{"formula": "AlIn3N2As2", "sg": "Pm", "case": "-2.25% uniaxial strain along [100]", "xc": "DFT (PBEsol)", "longest Al bond length in the first coordination shell [Å]": 2.019, "mean strain normal to the load axis [%]": 0.785}
{"formula": "GaAlSe3", "sg": "C2/m", "case": "+2% biaxial strain in the (001) plane", "xc": "DFT (PBE)", "longest Al bond length in the first coordination shell [Å]": 2.698, "strain perpendicular to the (001) plane [%]": -0.915}
{"formula": "orthorhombic Al2ScLaO6", "sg": "#44", "case": "+1.5% uniaxial strain along [001]", "xc": "DFT (r2SCAN)", "longest Al bond length in the first coordination shell [Å]": 1.959, "mean strain normal to the load axis [%]": -0.383}
{"formula": "monoclinic ordered Ga0.25Al0.75N", "sg": "#6", "case": "-3% uniaxial strain along [100]", "xc": "DFT (PBE)", "longest Al bond length in the first coordination shell [Å]": 1.909, "mean strain normal to the load axis [%]": 0.636}
{"formula": "orthorhombic AlNi2As", "sg": "#31", "case": "+1.6% biaxial strain in the (001) plane", "xc": "DFT (PBE)", "longest Al bond length in the first coordination shell [Å]": 2.863, "strain perpendicular to the (001) plane [%]": -1.896}
{"formula": "monoclinic Al2GaN3", "sg": "#8", "case": "-1% biaxial strain in the (001) plane", "xc": "DFT (PBE)", "longest Al bond length in the first coordination shell [Å]": 1.916, "strain perpendicular to the (001) plane [%]": 0.677}
{"formula": "Al2ZrO5", "sg": "Cmcm", "case": "+1% biaxial strain in the (001) plane", "xc": "DFT (r2SCAN)", "longest Al bond length in the first coordination shell [Å]": 2.211, "strain perpendicular to the (001) plane [%]": -1.078}
{"formula": "orthorhombic ordered AlP0.25As0.5Sb0.25", "sg": "#25", "xc": "DFT (PBEsol)", "longest Al bond length in the first coordination shell [Å]": 2.612}
{"formula": "monoclinic ordered Ta0.5Nb0.5Al3", "sg": "#12", "case": "at 4 GPa", "xc": "DFT (PBEsol)", "longest Al bond length in the first coordination shell [Å]": 2.842, "ΔV/V0 [%]": -2.738}
{"formula": "monoclinic Al2NiCo", "sg": "#4", "case": "-3% uniaxial strain along [100]", "xc": "DFT (r2SCAN)", "longest Al bond length in the first coordination shell [Å]": 2.872, "mean strain normal to the load axis [%]": 0.856}
{"formula": "orthorhombic AlGaInSb3", "sg": "#44", "case": "+2% biaxial strain in the (100) plane", "xc": "DFT (PBEsol)", "longest Al bond length in the first coordination shell [Å]": 2.709, "strain perpendicular to the (100) plane [%]": -1.168}
{"formula": "orthorhombic ordered Ga0.75Al0.25P0.5As0.5", "sg": "#38", "case": "+2.4% uniaxial strain along [010]", "xc": "DFT (PBE)", "longest Al bond length in the first coordination shell [Å]": 2.479, "mean strain normal to the load axis [%]": -0.541}
{"formula": "AlB2N3", "sg": "Amm2", "case": "at 2 GPa", "xc": "rev-vdW-DF2", "longest Al bond length in the first coordination shell [Å]": 1.808, "ΔV/V0 [%]": -4.583}
{"formula": "monoclinic AlB4N5", "sg": "#8", "case": "at 4 GPa", "xc": "rev-vdW-DF2", "longest Al bond length in the first coordination shell [Å]": 1.836, "ΔV/V0 [%]": -6.729}
{"formula": "alumotantite (aluminum tantalate)", "case": "-0.5% biaxial strain in the (001) plane", "xc": "DFT (PBEsol)", "longest Al bond length in the first coordination shell [Å]": 1.910, "strain perpendicular to the (001) plane [%]": 0.434}
{"formula": "Ga5AlSb6", "sg": "C222", "case": "-1.5% biaxial strain in the (001) plane", "xc": "DFT (PBE)", "longest Al bond length in the first coordination shell [Å]": 2.682, "strain perpendicular to the (001) plane [%]": 1.250}
{"formula": "monoclinic AlGaO3", "sg": "#8", "case": "+1.5% uniaxial strain along [100]", "xc": "DFT (PBE)", "longest Al bond length in the first coordination shell [Å]": 2.022, "mean strain normal to the load axis [%]": -0.432}
{"formula": "Mn4Al11", "sg": "P-1", "xc": "DFT (PBE)", "longest Al bond length in the first coordination shell [Å]": 2.991}
{"formula": "orthorhombic NiPtCoAl", "sg": "#47", "xc": "DFT (PBEsol)", "longest Al bond length in the first coordination shell [Å]": 2.604}
{"formula": "monoclinic AlGaInN3", "sg": "#8", "case": "-2.4% biaxial strain in the (010) plane", "xc": "DFT (PBE)", "longest Al bond length in the first coordination shell [Å]": 1.957, "strain perpendicular to the (010) plane [%]": 1.834}
{"formula": "monoclinic ordered Sc0.75Al0.25N", "sg": "#11", "case": "-1.2% biaxial strain in the (001) plane", "xc": "DFT (r2SCAN)", "longest Al bond length in the first coordination shell [Å]": 2.170, "strain perpendicular to the (001) plane [%]": 0.466}
{"formula": "monoclinic ordered In0.5Ga0.25Al0.25N", "sg": "#8", "case": "-1% biaxial strain in the (001) plane", "xc": "DFT (PBE)", "longest Al bond length in the first coordination shell [Å]": 1.972, "strain perpendicular to the (001) plane [%]": 0.797}
{"formula": "orthorhombic AlGaNP", "sg": "#25", "case": "+1.5% uniaxial strain along [100]", "xc": "DFT (PBEsol)", "longest Al bond length in the first coordination shell [Å]": 1.972, "mean strain normal to the load axis [%]": -0.452}
{"formula": "orthorhombic AlGa5As6", "sg": "#21", "case": "+1% biaxial strain in the (001) plane", "xc": "DFT (PBE)", "longest Al bond length in the first coordination shell [Å]": 2.493, "strain perpendicular to the (001) plane [%]": -0.892}
{"formula": "orthorhombic ordered Ga0.75Al0.25As", "sg": "#38", "case": "at 8 GPa", "xc": "DFT (PBE)", "longest Al bond length in the first coordination shell [Å]": 2.403, "ΔV/V0 [%]": -9.448}
{"formula": "monoclinic Sb2RuAlO6", "sg": "#12", "case": "at 12 GPa", "xc": "DFT (PBEsol)", "longest Al bond length in the first coordination shell [Å]": 1.914, "ΔV/V0 [%]": -6.833}
{"formula": "In2AlAsSb2", "sg": "Imm2", "case": "at 4.5 GPa", "xc": "DFT (r2SCAN)", "longest Al bond length in the first coordination shell [Å]": 2.603, "ΔV/V0 [%]": -7.083}
{"formula": "monoclinic AlGa3In2P6", "sg": "#8", "case": "at 9 GPa", "xc": "DFT (r2SCAN)", "longest Al bond length in the first coordination shell [Å]": 2.542, "ΔV/V0 [%]": -9.798}
{"formula": "monoclinic AlNiF5", "sg": "#12", "case": "+0.8% biaxial strain in the (001) plane", "xc": "DFT (PBEsol)", "longest Al bond length in the first coordination shell [Å]": 1.855, "strain perpendicular to the (001) plane [%]": -0.161}
{"formula": "monoclinic ordered In0.375Ga0.25Al0.375P", "sg": "#8", "case": "-0.75% biaxial strain in the (001) plane", "xc": "DFT (r2SCAN)", "longest Al bond length in the first coordination shell [Å]": 2.420, "strain perpendicular to the (001) plane [%]": 0.455}
{"formula": "eta2-CuAl", "case": "-2.4% biaxial strain in the (001) plane", "xc": "DFT-LDA", "longest Al bond length in the first coordination shell [Å]": 3.099, "strain perpendicular to the (001) plane [%]": 2.424}
{"formula": "orthorhombic ordered AlTa0.5Nb0.5O4", "sg": "#30", "case": "-0.75% biaxial strain in the (100) plane", "xc": "DFT (r2SCAN)", "longest Al bond length in the first coordination shell [Å]": 1.912, "strain perpendicular to the (100) plane [%]": 0.637}